hexagonal Ga₅RhZr₃(101̄0) surface (P6̄2m), slab thickness = 11.4 Å | r²SCAN | electron work function 3.62 eV
hexagonal InCu₂Mg(101̄0) surface (P6₃/mmc), slab thickness = 11.3 Å | r2SCAN+D3(BJ)-ATM | electron work function 3.93 eV
BaSrGe3 (Cmcm), (001) surface, 6.3 Å film | rev-vdW-DF2 | electron work function 3.30 eV
Ni₃Ta, (0001) thin film, t ≈ 13 Å, outermost Ni atoms replaced with Cu | HSE | electron work function 4.62 eV
rhombohedral TaZr₃Se₈ (R3̄m), 2D sheet, 1L | mBEEF | electron work function 5.27 eV
PdIrNb₂, (110) thin film, t ≈ 8 Å, outermost Nb atoms replaced with Ta | TM | electron work function 4.40 eV
tetragonal Bi₂RhY(100) surface (P4/nmm), slab thickness = 6.8 Å | LDA | electron work function 4.23 eV
Mn3Ir (Pm-3m), (111) surface, 8.2 Å film | rev-vdW-DF2 (remark: doubtful) | electron work function 5.28 eV
monoclinic Ta₂Ti₂C₃(001) surface (C2/m), slab thickness = 5.2 Å | GGA-PBEsol | electron work function 3.35 eV
GaPtCoMn, (110) thin film, roughly 8 angstroms thick | SOGGA | electron work function 4.76 eV
orthorhombic ZnAu₈Hf₂(010) surface (Immm), slab thickness = 9.8 Å | r²SCAN | electron work function 4.82 eV
monoclinic IrMgO₄(001) surface (P2₁/c), slab thickness = 7.5 Å | r²SCAN | electron work function 5.91 eV
InMg₂N, (112̄0) thin film, thickness t ≈ 8 Å (ordered-cell indices), Tl substitution at the outermost In sites | r²SCAN | electron work function 3.63 eV
monoclinic Hf₃Sc₂YN₆(010) surface (C2/m), slab thickness = 14.4 Å | HSE | electron work function 2.47 eV
rhombohedral GaSb(101̄1) surface (R3̄m), slab thickness = 11.1 Å | r²SCAN | electron work function 4.61 eV; vs observed: GaSb (zincblende, F-43m): work function 4.76 eV
rhombohedral Co₆Ru(101̄1) surface (R3̄), slab thickness = 4.1 Å | HSE (remark: doubtful) | electron work function 3.81 eV
rhombohedral Ge₃Te₄ (R3̄m), 2D sheet, 1L | BEEF-vdW | electron work function 5.13 eV
rhombohedral Bi₂Sn₂Ca(101̄1) surface (R3̄m), slab thickness = 3.9 Å | GGA-PBEsol | electron work function 4.32 eV
tetragonal AuSrP(100) surface (I4₁md), slab thickness = 6.4 Å | SG4 | electron work function 3.36 eV
tetragonal NiNbSi₂(100) surface (P4/nmm), slab thickness = 7.1 Å | r²SCAN | electron work function 4.67 eV
CoPt3 (Pmmm), (110) surface, 4.4 Å film | GGA-PBEsol | electron work function 5.58 eV
MoTiC, (110) thin film, t ≈ 8 Å, outermost Ti atoms replaced with Zr | r²SCAN | electron work function 2.98 eV
TiRh8 (I4/mmm), (110) surface, 17.1 Å film | HSE | electron work function 4.80 eV
monoclinic Al₉Nb₂Ta(100) surface (C2/m), slab thickness = 4.3 Å | r²SCAN | electron work function 4.24 eV